First-principles data

Q: What does r2SCAN give for Sn3Ge2Pb7 (Cm)?
A: The mean density of states in a window of roughly ±0.4 eV centred on EF is 0.216 states/eV per atom.